Computed values

crystal, space group, case, functional, remark, result
Co7Sn, Fm-3m, [110] axis strained uniaxially by +0.8%, LAK, doubtful, "energy difference ΔE with respect to the unstrained lattice 0.126 meV/atom; uniaxial stress (+ tensile, − compressive) 0.703 GPa"
La6GeSb2, Amm2, -, DFT-r2SCAN, -, atomic volume 32 Å^3/atom
IrNi6AgAl8, Cmmm, -, PET-OMat-S (machine-learned potential), -, atomic volume 13 Å^3/atom
WCu5, P-62m, -, DFT-PBEsol, -, atomic volume 12 Å^3/atom